Task: estimate the hybrid DFT (HSE06) result for hexagonal ordered MnAs0.5P0.5 (space group No. 187).
Answer: calculated energy gap 0.0 eV